Computed values

* β-BiI, uniaxial strain ε = +1% along [100]: r²SCAN+D3(BJ) d_max from I to its first coordination shell 3.125 Å
* Y2Se2HI in Pmm2, No. 25: GGA-PBEsol d_max from I to its first coordination shell 2.976 Å
* SrBiO2I in Cmcm, No. 63, -1% equibiaxial strain in (010): GGA-PBEsol d_max from I to its first coordination shell 4.609 Å, out-of-plane strain normal to (010) 1.065 %
* ordered Cs0.5Rb0.5Ag2I3 in Amm2, No. 38, uniaxial strain ε = -2.4% along [010]: GGA-PBEsol d_max from I to its first coordination shell 2.917 Å, mean ε_trans 0.882 %
* Na6Cl5I in Cmmm, No. 65, +0.5% equibiaxial strain in (001): GGA-PBEsol d_max from I to its first coordination shell 3.072 Å, out-of-plane strain normal to (001) -0.203 %
* LuNbP2I2 in Pm, No. 6, +4.5% equibiaxial strain in (100): PBE+D3(BJ) d_max from I to its first coordination shell 3.155 Å, out-of-plane strain normal to (100) -2.045 %
* CuInPI in I2_12_12_1, No. 24, -3% equibiaxial strain in (100): GGA-PBEsol d_max from I to its first coordination shell 2.962 Å, out-of-plane strain normal to (100) 3.868 %
* CaMgAsI in Pmm2, No. 25, +1% equibiaxial strain in (001): GGA-PBEsol d_max from I to its first coordination shell 3.134 Å, out-of-plane strain normal to (001) -1.440 %
* Sb2SSeI2 in Pmn2_1, No. 31, -1% equibiaxial strain in (001): PBE+D3(BJ) d_max from I to its first coordination shell 3.148 Å, out-of-plane strain normal to (001) 0.963 %
* BaPI in Cc, No. 9, +1.6% equibiaxial strain in (010): GGA-PBE d_max from I to its first coordination shell 2.637 Å, out-of-plane strain normal to (010) -1.878 %
* Sn2F3I in Cmcm, No. 63, uniaxial strain ε = +1% along [100]: GGA-PBEsol d_max from I to its first coordination shell 3.793 Å, mean ε_trans -0.272 %
* PdSbI in Pca2_1, No. 29, -1.5% equibiaxial strain in (001): PBE+D3(BJ) d_max from I to its first coordination shell 3.095 Å, out-of-plane strain normal to (001) 1.853 %
* ordered InCl0.5I0.5 in Amm2, No. 38: rev-vdW-DF2 d_max from I to its first coordination shell 3.324 Å
* Cs2SnBr3I3 in Fmm2, No. 42, +0.75% equibiaxial strain in (001): GGA-PBE d_max from I to its first coordination shell 2.899 Å, out-of-plane strain normal to (001) -0.750 %
* SrCaPI in Pmm2, No. 25, at p = 1.5 GPa: GGA-PBEsol d_max from I to its first coordination shell 3.261 Å, volume change -5.566 %
* BeIBr in Ima2, -3.6% biaxial strain in the (001) plane: r²SCAN+D3(BJ) d_max from I to its first coordination shell 2.405 Å, out-of-plane strain normal to (001) 3.137 %
* CaI2 in Pnnm, No. 58: GGA-PBEsol d_max from I to its first coordination shell 3.125 Å
* Ti2Cl3I3 in Pm, +0.75% uniaxial strain along [010]: PBE+D3(BJ) d_max from I to its first coordination shell 2.801 Å, mean ε_trans -0.152 %